First-principles data

Sc2PdCu2 (No. 127), (100) surface plane, thickness t = 13.7 Å; DFT (r2SCAN); work function: 3.10 eV
Ni7GaAs2 (No. 139), (100) surface plane, thickness t = 7.2 Å; hybrid DFT (HSE06) (remark: doubtful: the cells may differ in a second way, such as a distortion that only some of them made, so their differences needn't come from the stated change); density of states within about 0.2 eV of the Fermi level: 0.429 states/eV per atom
Pb4SSe3 (No. 12), (010) surface plane, thickness t = 10.7 Å; HISS; computed band gap: 0.88 eV
HfNb2Mo (P4/mmm); PET-MAD-S 1.6 (machine-learned potential); shear modulus (Hill average): 62.54 GPa; Young's modulus (Hill average): 161.9 GPa; elastic constant C11: 245.6 GPa; elastic constant C12: 76.73 GPa; elastic constant C13: 90.47 GPa; elastic constant C33: 184.1 GPa
Ca3Pd2 (No. 127), neutral point defect V_{Ca} (4-fold site), 30-atom host supercell, Pd-rich regime; PET-OMat-S (machine-learned potential); defect formation energy: 0.26 eV
SrLa2SnO6 (P21/c); N12 (remark: doubtful); hole mass (harmonic mean over directions): 1.936 m_e
TiMo2TaSi4 (No. 25), neutral point defect V_{Si} (next to 4 Mo, 6 Si, 1 Ta and 1 Ti), 32-atom simulation cell, with respect to the elemental phases; BLYP (remark: doubtful: it includes the strain energy of another functional's geometry); defect formation energy: 0.79 eV
Ti2CuAl3 (P63/mmc), (10-10) surface, 8.9 Å film; DFT-PBEsol; work function: 4.18 eV
RuRh3 (No. 139), (100) surface plane, thickness t = 9.4 Å; DFT (r2SCAN); work function: 5.02 eV
SrAgCrTe3 (No. 11); PET-OMat-S (machine-learned potential); shear modulus (Hill average): 12.72 GPa; Young's modulus (Hill average): 33.59 GPa; Poisson's ratio (Hill average): 0.321; longitudinal speed of sound in a polycrystal: 2.771 km/s; transverse speed of sound in a polycrystal: 1.424 km/s; elastic Debye temperature: 156.7 K
Ca3CePd4 (P4/mmm); DFT-PBEsol; computed band gap: 0.00 eV
Sc4BiS3 (No. 47); DFT-PBEsol; volume: 19.4 Å³/atom
Ti2Al5 (No. 12); DFT (r2SCAN); shortest distance between two atoms: 2.776 Å
LaPt4Ag (F-43m), Ni substituting for Pt, 1 in 16; hybrid DFT (HSE06); density of states within about 0.4 eV of the Fermi level: 0.502 states/eV per atom
La2PdGe2 (No. 12), (010) surface plane, thickness t = 8.8 Å; DFT-PBEsol; computed band gap: 0.00 eV
LiMnF4 (No. 14); hybrid DFT (HSE06); computed band gap: 3.95 eV